Simulation summary

| Crystal | Symmetry | Functional | Remark | Formation energy per atom [eV atom⁻¹] |
|---|---|---|---|---|
| Ir4HgGa3 | P4/mmm | SCAN | - | -0.06 |
| Hf5Os4Co | P4/mmm | BLYP | doubtful: it includes the strain energy of another functional's geometry | -0.64 |
| YCd2Al2 | I4/mmm | PET-MAD-S 1.6 (machine-learned potential) | - | -0.21 |
| MgCr5Te8 | F-43m | DFT-r2SCAN | doubtful: it includes the strain energy of another functional's geometry | -0.52 |
| Ag7In | Fmmm | PET-OMAD-S (machine-learned potential) | - | -0.03 |
| CoMoAs2 | P63/mmc | RPA@r2SCAN | - | -0.27 |
| ZrPdGe | Pnma | PET-OMAD-S (machine-learned potential) | - | -0.99 |
| Ca3HfRh8 | P3m1 | DFT-PBEsol | - | -0.43 |